Computed values

ωB97X-D3(BJ) gives gaseous RuCl3(OH) (name: trichloro(hydroxo)ruthenium) a widest Cl–Ru–O angle of 118 deg.